Calculated properties

With r2SCAN+rVV10, we obtain for BaMgS2 (Cmcm) a mean Bader charge (Ba) of 1.49 e, a mean Bader charge (Mg) of 1.67 e and a mean Bader charge (S) of -1.58 e.

With r²SCAN, we obtain for Ag13In2 (P-1) a mean Bader charge (Ag) of -0.06 e and a mean Bader charge (In) of 0.40 e.

With r²SCAN, we obtain for Pd5PtCu4 (P4/mmm) a mean Bader charge (Pd) of -0.18 e, a mean Bader charge (Pt) of -0.14 e and a mean Bader charge (Cu) of 0.25 e.

Calculations on CsAlTe3 (P2_1/c) with r2SCAN+rVV10 yield a mean Bader charge (Cs) of 0.80 e, a mean Bader charge (Al) of 2.00 e and a mean Bader charge (Te) of -0.93 e.

With r²SCAN, we obtain for YMg14Si (Amm2) a mean Bader charge (Si) of -2.83 e.

Calculations on EuAuSb (P63/mmc) with r2SCAN+rVV10 yield a mean Bader charge (Eu) of 1.39 e, a mean Bader charge (Au) of -0.88 e and a mean Bader charge (Sb) of -0.51 e.

With r²SCAN, we obtain for NaH5P2O6 (Cc) a mean Bader charge (Na) of 0.90 e, a mean Bader charge (H) of 0.17 e, a mean Bader charge (P) of 3.67 e and a mean Bader charge (O) of -1.52 e.

With r2SCAN+rVV10, we obtain for BaPaZnP3 (P2_1/m) a mean Bader charge (Ba) of 1.40 e, a mean Bader charge (Pa) of 2.00 e, a mean Bader charge (Zn) of 0.53 e and a mean Bader charge (P) of -1.31 e.

With r²SCAN, we obtain for ScTaNb2C4 (P2/m) a mean Bader charge (Sc) of 1.71 e, a mean Bader charge (Ta) of 2.04 e, a mean Bader charge (Nb) of 1.88 e and a mean Bader charge (C) of -1.88 e.

Calculations on Ca3YAu4 (Im-3m) with r²SCAN yield a mean Bader charge (Ca) of 1.39 e, a mean Bader charge (Y) of 1.72 e and a mean Bader charge (Au) of -1.47 e.

Calculations on K3NpO2F5 (I41/a) with r2SCAN+U yield a mean Bader charge (K) of 0.90 e, a mean Bader charge (Np) of 3.04 e, a mean Bader charge (O) of -0.92 e and a mean Bader charge (F) of -0.78 e.

With r²SCAN, we obtain for LaPdAlN (P4/nmm) a mean Bader charge (La) of 1.74 e, a mean Bader charge (Pd) of -1.63 e, a mean Bader charge (Al) of 1.94 e and a mean Bader charge (N) of -2.05 e.

With r²SCAN, we obtain for Sr2Ir2Zn3Ga (Cm) a mean Bader charge (Sr) of 1.36 e, a mean Bader charge (Ir) of -1.47 e, a mean Bader charge (Zn) of 0.04 e and a mean Bader charge (Ga) of 0.11 e.

With r²SCAN, we obtain for Ca3Pd6In2 (Im-3m) a mean Bader charge (Ca) of 1.33 e, a mean Bader charge (Pd) of -0.71 e and a mean Bader charge (In) of 0.12 e.

With r²SCAN, we obtain for Ti2Ir2BiAs (Pm) a mean Bader charge (Ti) of 1.50 e, a mean Bader charge (Ir) of -1.42 e, a mean Bader charge (Bi) of 0.08 e and a mean Bader charge (As) of -0.25 e.

With r2SCAN+rVV10, we obtain for Ba5SrTe6 (C2/m) a mean Bader charge (Ba) of 1.41 e, a mean Bader charge (Sr) of 1.50 e and a mean Bader charge (Te) of -1.43 e.